* U3MnRb2O11 in R-3c, no. 167: HSE06 calculated band gap 3.09 eV
* Ga3NiTi2 in Pmm2, no. 25: r2SCAN calculated band gap 0.00 eV
* LiCmF4 in I41/a, no. 88: HSE06 calculated band gap 7.51 eV
* KScSe2 in R-3m: HSE06 calculated band gap 2.29 eV
* Sr2Ra2Sb2O in I4/mmm, no. 139: r2SCAN+rVV10 calculated band gap 0.85 eV
* Ra2HfSnO6 in Fm-3m: r2SCAN calculated band gap 4.39 eV
* K2C2O4·H2O in C2/c, no. 15: HSE06 calculated band gap 5.33 eV
* Ga3ZrLa in Cmcm, no. 63: r2SCAN calculated band gap 0.00 eV